First-principles data

Formula & Functional & Remark & Energy change on segregation from the lowest-energy site in bulk Mo (negative if energetically favourable) [eV] \\
\hline
Al diffusion along the Σ3 (110) twist grain boundary in bcc Mo & r2SCAN & this method missed its lab check & 0.02 \\